First-principles data

Task: estimate the PBEsol result for SrHf3N4 (P63/mmc, #194).
Answer: K_0 214 GPa

Q: What does r2SCAN give for the (114) surface plane of NdPtGe (I41md, #109)?
A: The surface energy γ is 1.29 J/m2.

Q: What does G₀W₀@r2SCAN give for KBaZn4As4 (P4/mmm, #123)?
A: The band narrowing at E_F from r2SCAN to G0W0 is -4 %, the occupied band width W_occ (G0W0 starting from r²SCAN) is 5.26 eV and the quasiparticle residue Z_F at the Fermi surface in G₀W₀ starting from r2SCAN is 0.671.

Task: estimate the r2SCAN+rVV10 result for the (001) surface of stannite Cu2CdSnSe4 (I-42m).
Answer: surface energy γ 0.40 J/m2

Task: estimate the r2SCAN+rVV10 result for the (110) surface plane of cubic Na3SbSe4.
Answer: ionisation energy 4.70 eV

Task: estimate the r2SCAN result for PbTaS2 (P63/mmc, #194).
Answer: crystallographic density D_x 8.56 g/cm³, energy relative to the most stable decomposition products -19 meV/atom, atomisation energy per atom 5.18 eV/atom and total DOS at the Fermi energy 0.30 per eV per atom

Task: estimate the r2SCAN+U result for Y5Mo2O12 (C2, #5).
Answer: r2SCAN+U BTE phonon MFP at 50% thermal conductivity accumulation at 300 K 10.6 nm and r2SCAN+U BTE 4ph share of heat-carrying phonon scattering at T = 300 K 7.5 %

Task: estimate the r2SCAN+rVV10 result for the (100) surface plane of PrSmS3 (Pnma, #62) (remark: 4f levels left out).
Answer: ionisation energy 6.29 eV

Task: estimate the r2SCAN result for the (001) surface of Cu2InGaS4 (I-42m).
Answer: ionisation energy 4.96 eV

Q: What does Boltzmann equation in r2SCAN+rVV10 give for ZnSe2 (P-421m) (temperature: 300, grain: 20)?
A: The directionally averaged lattice thermal conductivity κ_L at 300 K from the r2SCAN phonon BTE is 3.77 W m⁻¹ K⁻¹, the smallest principal value of the lattice thermal conductivity tensor at 300 K from the Boltzmann transport equation with r²SCAN is 1.53 W m⁻¹ K⁻¹, the ratio of largest to smallest principal lattice thermal conductivity at 300 K from the phonon Boltzmann equation at the r²SCAN level is 3.19, the average phonon linewidth-to-frequency ratio at 300 K from the Boltzmann transport equation with r2SCAN is 1.13 %, the off-diagonal share of the lattice thermal conductivity at 300 K from r2SCAN Boltzmann transport is 1.49 % and the mean phonon thermal conductivity κ_ph at 300 K and 20 nm grain size calculated using r2SCAN with van der Waals corrections is 1.23 W m⁻¹ K⁻¹.

Task: estimate the r2SCAN, from the optical spectrum result for Zr10C9 (C2/c, #15).
Answer: plasma frequency ω_p of the free electrons 2.41 eV

Task: estimate the HSE06 result for In2GeS (I-42d).
Answer: computed band gap E_g 0.61 eV

Task: estimate the r2SCAN result for BaZn2Sn2 (P4/nmm, #129).
Answer: crystallographic density D_x 6.54 g/cm³, energy relative to the most stable decomposition products -22 meV/atom, atomisation energy per atom 2.75 eV/atom and total DOS at the Fermi energy 0.24 per eV per atom
In experiments on it, the density is 6.63 g/cm³ (CaBe2Ge2 type, measured density).

Task: estimate the HSE06+D3 result for GaSbS4 (P2/m) (temperature: 300).
Answer: lattice thermal conductivity along the most conductive direction at 300 K from the Boltzmann transport equation with HSE06 10.05 W m⁻¹ K⁻¹, average isotopically pure lattice thermal conductivity at 300 K (BTE, HSE06) 7.23 W m⁻¹ K⁻¹, relative contribution of four-phonon processes to the scattering of heat-carrying modes at 300 K, from the Boltzmann transport equation with HSE06 4.6 %, cutoff MFP giving half of the total lattice thermal conductivity at 300 K by the BTE with the HSE06 hybrid functional 47.4 nm, κ_L along a at 300 K (HSE06, BTE) 8.66 W m⁻¹ K⁻¹ and bb component of the lattice thermal conductivity tensor at 300 K (BTE with HSE06 force constants) 10.05 W m⁻¹ K⁻¹

Q: What does r2SCAN+rVV10 give for ordered LiIn0.5Al0.5Se2 (I-4, #82)?
A: The formation energy from the elements is -1.14 eV/atom.

Q: What does G₀W₀@r2SCAN, before the exciton give for ordered Mg0.25Cd0.75S (P-43m, #215)?
A: The computed G₀W₀ quasiparticle gap (excitonic effects neglected) is 3.07 eV.